DFT results

Q: What does r2SCAN+rVV10 give for AgGdEuTe₃ (P2₁/m)?
A: The electron occupation of the 4f subshell per gadolinium atom is 7.1, the barycentre of the filled part of the Gd 4f band referenced to the Fermi energy is -6.13 eV, the electron occupation of the 5s subshell per tellurium atom is 1.7, the barycentre of the filled part of the Te 5s band referenced to the Fermi energy is -11.54 eV, the electron occupation of the 5p subshell per tellurium atom is 4.6 and the barycentre of the filled part of the Te 5p band referenced to the Fermi energy is -3.01 eV.

Q: What does r2SCAN+rVV10 give for CuCsIF (P3m1)?
A: The electron effective mass for density of states calculations is 0.31 m_0, the effective density of states at the conduction band edge at room temperature is 4.2e+18 per cm³, the energy separation between the two lowest conduction bands is 1.65 eV, the hole effective mass is 1.2 m_0, the valence-band density-of-states effective mass is 3.6 m_0 and the effective density of states in the valence band at room temperature is 1.7e+20 per cm³.

Q: What does r2SCAN+rVV10 give for C₇H₈ClNO₂ (P2₁/c)?
A: The convex hull distance ΔE_hull is 168 meV atom⁻¹, the E_coh is 4.84 eV atom⁻¹ and the ρ_calc is 1.56 g cm⁻³.

Q: What does r²SCAN give for PtNi₂Si (Fmmm)?
A: The average volume per atom is 11.9 Å³/atom.